Computed values

- orthorhombic MoAg2 (space group Immm, No. 71): PBEsol+DMFT largest paramagnetic-state d-shell local moment at long times 0.941 μ_B, largest instantaneous d-shell magnetic moment 2.071 μ_B, quasiparticle mass enhancement 1.796
- tetragonal Sc2NiGa (space group P4/mmm, No. 123): PBEsol+DMFT largest paramagnetic-state d-shell local moment at long times 0.092 μ_B, largest instantaneous d-shell magnetic moment 1.030 μ_B, quasiparticle mass enhancement 1.137